Computed values

With HSE06, we obtain for trigonal PtTh2N2 (P-3m1, #164) a computed Eg of 0.9 eV.
With r²SCAN, we obtain for CoNi2Zn (Fm-3m) a bulk modulus K of 186 GPa.
Calculations on tetragonal NaZr6AlBi (P4/nmm, #129) with r²SCAN yield a heat of formation of -0.2 eV per atom.
With r2SCAN+U, we obtain for Y2W3O12 (C2/c) a bulk modulus K of 80 GPa.